r²SCAN predicts that substitutional lead on the silver site in trigonal AgAlS₂ (P3m1) (site fraction 1/9) has a unit cell dimension a of 3.526 Å, a c lattice constant of 6.995 Å, a mean dopant-site bond length (CN = 4) of 2.940 Å and a relative change in mean atomic volume of 2.640 %.
PBEsol gives a neutral phosphorus vacancy defect (site 4 of 5) in monoclinic ordered In₀.₂Ga₀.₂Al₀.₆P (Cm) (30-atom host supercell, chemical potentials taken from the elemental phases) an energy of formation of 4.03 eV.
rev-vdW-DF2 predicts that monoclinic Se₈TeO₃ (C2) (remark: doubtful) has a strong optical absorption onset E_onset at 10 μm⁻¹ of 1.447 eV.
PBEsol gives substitutional indium on the tin site (site 1 of 3) in trigonal ordered Si₀.₅Ge₀.₁₂₅Sn₀.₃₇₅ (P3m1) (16.7% In substitution) a mean density of states in a window of roughly ±0.4 eV centred on EF of 0.153 states/eV per atom.
MACE-MPA-0 (machine-learned potential) predicts that monoclinic CaCuAu₃Al₈ (C2/m) has a GH of 36.84 GPa, a VRH Young's modulus of 98.40 GPa, an ω_max(Γ) of the simulation cell of 359.2 1/cm, a Poisson's ratio νH in the Hill approximation of 0.336, a longitudinal acoustic velocity (polycrystalline average) of 4.698 km/s and a transverse sound velocity vt of the polycrystalline aggregate of 2.337 km/s.
PBEsol predicts that tetragonal K₄SrCd₃Bi₄ (I-42m) has a transverse sound velocity vt of the polycrystalline aggregate of 1.346 km/s and an elastic-constant Debye temperature TD of 135.9 K.
r²SCAN predicts that a neutral Ga vacancy (site 3 of 3) in In5Ga3P4As4 (Cm) (32-atom cell) has a mean outward displacement of first-shell atoms from the defect site of -0.034 Å and a maximum host-atom displacement of 0.329 Å.
HSE06 gives tetragonal BaY₄In₅ (P4/mmm) a theoretical band gap of 0.00 eV.